We ran HSE06 ΔSCF on r²SCAN geometries on an In atom (neighbours O at 2.03, 2.13, 2.17 and 2.21 Å; H at 1.78 Å; nearest metal Zn at 3.01 Å; 1.78 Å from the defect) at an O vacancy holding one H (charge +1; as H on metal; the missing O was bonded to 3 In; nearest metals In at 2.0 Å, In at 2.1 Å, In at 2.3 Å, Zn at 3.1 Å and In at 3.1 Å) in amorphous InGaZnO4 (remark: not checked against measurements; a learned potential made the glass; without the cell's charged background, about 0.2 eV higher per unit of positive charge) and found that its EB(In 3d) − ⟨EB(In 3d, defect-free film)⟩ is 0.01 eV.